a-Si–Ta–Y–O–N (20.4 at.% Si, 8.8 at.% Ta, 4.8 at.% Y, 58.1 at.% O and 7.9 at.% N); HSE06 (remark: a learned potential made the glass); calculated bandgap with tail states 4.225 eV
a-Si–Al–Ti–O (18.9 at.% Si, 13.9 at.% Al, 2.9 at.% Ti and 64.3 at.% O); HSE06 (remark: a learned potential made the glass); calculated bandgap with tail states 4.582 eV
a-Si–Al–O (27.6 at.% Si, 6.9 at.% Al and 65.5 at.% O); r2SCAN (remark: a learned potential made the glass); calculated bandgap with tail states 4.977 eV
amorphous Si48Sr29Ta23 oxynitride with 32% N; HSE06 (remark: a learned potential made the glass); calculated bandgap with tail states 3.750 eV